First-principles data

1. AgBiSF2 (space group Cmcm): r2SCAN+SOC mean electron mass 0.82 electron masses